Calculated properties

1. monoclinic WSrBa2O6 [P21/c, no. 14], temperature: 300: PBEsol share of the lattice thermal conductivity that is tunnelling between modes at 300 K by the Boltzmann equation in PBEsol 39 %, share of the heat-carrying phonons' scattering that is by four-phonon collisions at 300 K by the Boltzmann equation in PBEsol 22 %